Formula & Symmetry & System & Theory & Remark & Result \\
\hline
SnHf$_2$Se$_4$Te$_2$ & P3m1, #156 & - & rVV10 & - & lowest ω$_{opt}$(Γ) (< 0 if imaginary) 13.95 1/cm \\
PbN3Cl & No. 11 & +2.4% uniaxial strain along [001] & r2SCAN & - & lowest ω$_{opt}$(Γ) (< 0 if imaginary) 27.16 1/cm; average ε$_∞$ 4.837; direction-averaged n(0) 2.199 \\
SnLa$_3$Mg$_2$ & Cmmm, #65 & - & HSE06 & - & calculated bandgap 0.0 eV \\
Al$_2$CuIr & Fm-3m, #225 & - & PBEsol & - & bulk modulus B 185 GPa \\
Ir$_4$CaSrGe$_4$ & Cmmm, #65 & - & HISS & - & volume 18 A^3/atom \\
P$_4$Te$_3$ & R-3m, #166 & - & HSE06 & doubtful: it relaxed to a cell whose proportions differ from the given one's by over 8% & electronic DOS in a window of about ±0.2 eV centered on the Fermi energy 0.109 states/eV per atom \\
ZnHg3Se2STe & Pm & - & HSE06 & - & formation energy referenced to the Pm phases of Hg$_4$Se$_2$STe and Zn$_4$Se$_2$STe 7.343 meV/atom \\
AuLiH$_2$ & R-3m, #166 & uniaxial strain ∥ [0001]: -1.5% & mBEEF & - & energy relative to the unstrained structure 0.786 meV/atom; uniaxial stress (+ tensile, − compressive) -1.431 GPa \\